First-principles data

AlN (aluminum nitride), bromine-on-nitrogen substitution (Br$_{N}$) | r2SCAN (remark: this charge state isn't settled) | Br–Al nearest-neighbour bond length for charge 0: 2.33 angstrom | displacement of Br from the lattice site in charge state 0: 0.11 angstrom | Br–Al nearest-neighbour bond length for charge -1: 2.34 angstrom | displacement of Br from the lattice site in charge state -1: 0.08 angstrom
zinc-blende aluminum arsenide, bromine on the arsenic site | r2SCAN | Br–Al nearest-neighbour bond length for charge +2: 2.72 angstrom | displacement of Br from the lattice site in charge state +2: 0.04 angstrom | Br–Al nearest-neighbour bond length for charge +1: 2.64 angstrom | displacement of Br from the lattice site in charge state +1: 0.12 angstrom | Br–Al nearest-neighbour bond length for charge 0: 2.64 angstrom | displacement of Br from the lattice site in charge state 0: 0.09 angstrom